First-principles data

According to ωB97M-V/SMD//B3LYP-D4 with no outer waters, aqueous [Cu(C3H2O4)2(H2O)]³⁻ (T-shaped, singlet, ligand bound by 2 carboxyl O; ligand, in any protonation state: malonate) has a Cu-O(carboxyl) bond order (Wiberg) of 0.22 and a Wiberg index of the copper–water bond of 0.05.
According to B2GP-PLYP-D3(BJ)//ωB97X-D3(BJ), the gas-phase dissociation ZrCl4(NMe3) → ZrCl4 + NMe3 (remark: not checked against measurements) has a 0 K bond dissociation energy of 1.14 eV.